Calculated properties

Al3SbTe2Se (Pca21, No. 29) by r²SCAN+rVV10 → calculated bandgap 2.15 eV
Sr4CaMgAl4N8 (C2, No. 5) by DD-r²SCANH with spin-orbit coupling → bandgap difference (lowest direct − fundamental, DD-r2SCANH) 0.00 eV
Y2Co3Ga (R-3m) by r²SCAN → formation enthalpy -0.25 eV atom⁻¹
Mg9HgAl4Se16 (P-3m1, No. 164) by HSE → calculated bandgap 1.01 eV